Simulation summary

When orthorhombic Rh1 Th3 (Cmcm, no. 63) is calculated with DFT (r2SCAN), the magnetic moment is 0.0 Bohr magnetons per atom.